Crystal, Space group, Functional, Result
trigonal HgAlSI, "P3m1, #156", r²SCAN, CBM effective mass 0.27 m₀
ScRhGa5, P4/mmm, GGA-PBEsol, DOS within ~0.2 eV of EF 0.296 states/eV per atom; Voigt–Reuss–Hill shear modulus 46.17 GPa; Young's modulus (Voigt–Reuss–Hill average) 120.6 GPa; C11 178.6 GPa; C12 43.00 GPa; C13 79.41 GPa
hexagonal TaV2N3, "P63mc, #186", GGA-PBEsol, formation energy per atom -0.92 eV atom⁻¹
Ag2AlAsS4, P1, GGA-PBEsol, mean atomic volume 20.9 Å³ per atom